First-principles data

Compound, Symmetry, System, Theory, Result
LiBaPt, "Pnma, No. 62", (101) surface, DFT (r2SCAN), work function 2.1 eV
⅔ Cl + ⅓ NC on Si(111), -, -, DFT (PBEsol), ΔE_graft -0.508 eV per site